Simulation summary

When SnNa$_2$F$_6$ in #162 is calculated with PET-MAD-S 1.6 (machine-learned potential), the volume per atom is 13.4 Å^3/atom.